atomic N at the Si-terminated tetragonal MoSi2(112) surface, 1.2 N atoms/nm², most stable site by rev-vdW-DF2 → nearest-neighbor N–Mo distance 2.22 Å